DFT results

crystal  symmetry  system  theory  remark  result
Hf2Ti2SSe7  P3m1  +1% (0001) biaxial strain  r²SCAN+D3(BJ)  -  strain along the (0001) plane normal -0.552 %
RhPdAg4  Pmmm  -  N12  -  near-Fermi-level density of states (DOS, window half-width ≈ 0.2 eV) 0.552 states/eV per atom; spin polarisation in the vicinity of the Fermi level -26.90 %; maximum site-projected spin moment 0.509 Bohr magnetons
half-Heusler ZrRhSb  -  -  r2SCAN meta-GGA  without LO-TO splitting  ω_max(Γ) 207 cm⁻¹
Cs2KLaI6  Fm-3m  -  r²SCAN+D3(BJ)  -  max. Γ phonon freq. (computed cell) 156.8 cm⁻¹
KLi4NBr2  R-3m  -  GGA-PBEsol  -  lowest zone-centre optic mode frequency (negative when imaginary) 68.03 cm⁻¹
H3OCl  R3m  -  HSE06+BSE  -  Eb^exc of the direct-exciton ground state 0.911 eV; photon energy of the first optically allowed exciton resonance 5.942 eV; 589 nm refractive index with excitonic contributions included 1.669
RbKAg2Se2  P4mm  -  GGA-PBEsol  without LO-TO splitting  ω_max(Γ) 141 cm⁻¹
Ta4NiCo  I422  -  PBEsol+DMFT  -  calculated bandgap energy 0.00 eV
LaRuGe2  R-3m  -  PET-OMat-S (machine-learned potential)  -  E_form -0.61 eV per atom
In3AlAs4  I-42m  -  PET-OMat-S (machine-learned potential)  without LO-TO splitting  ω_max(Γ) 323 cm⁻¹
K2GeCl6  I4/m  -  PET-MAD-S 1.6 (machine-learned potential)  -  atomic volume 25.9 Å3/atom
KNaTeBr6  P312  -  MS2  doubtful: it includes the strain energy of another functional's geometry  E_form -1.09 eV per atom